First-principles data

r2SCAN+rVV10 predicts that Au2RbBr7 (space group No. 5) has a volume per atom of 34.2 Å³ per atom.